{"compound": "Ca₂Pt₃O₈", "space_group": "R-3m, No. 166", "system": "hole transport", "method": "HSE06 + spin-orbit coupling", "highest power factor over relaxation time (300 K) [×10¹⁰ W/(m K² s)]": 6.1, "highest power factor over relaxation time (600 K) [×10¹⁰ W/(m K² s)]": 10, "highest power factor over relaxation time (900 K) [×10¹⁰ W/(m K² s)]": 11}
{"compound": "Ba₃Ta₄O₁₂", "space_group": "Im-3m, No. 229", "method": "r2SCAN meta-GGA", "vibrational free energy (50 K) [meV/atom]": 59, "vibrational free energy (100 K) [meV/atom]": 58, "vibrational free energy (200 K) [meV/atom]": 47, "vibrational free energy (298 K) [meV/atom]": 29, "vibrational free energy (600 K) [meV/atom]": -64, "vibrational free energy (1000 K) [meV/atom]": -244}
{"compound": "lithium cadmium borate", "space_group": "P-1, No. 2", "system": "hole transport", "method": "r²SCAN + spin-orbit coupling", "highest power factor over relaxation time (300 K) [×10¹⁰ W/(m K² s)]": 21, "highest power factor over relaxation time (600 K) [×10¹⁰ W/(m K² s)]": 25, "highest power factor over relaxation time (900 K) [×10¹⁰ W/(m K² s)]": 24}
{"compound": "CuIn₂AsS₂", "space_group": "I-4m2, No. 119", "method": "r2SCAN meta-GGA", "volume [Å³/atom]": 23.5}